1. Bi8 La4 Zn3 (I-42m): r2SCAN+rVV10 ωp 4.32 eV, square root of the mean-square Fermi velocity 8.99 ×10⁵ m/s, ρ·λ 27.5 ×10⁻¹⁶ Ω m², ωp,min 1.19 eV, maximum Drude plasma frequency 5.22 eV, figure of merit ρλ along the optimal transport axis 19.3 ×10⁻¹⁶ Ω m²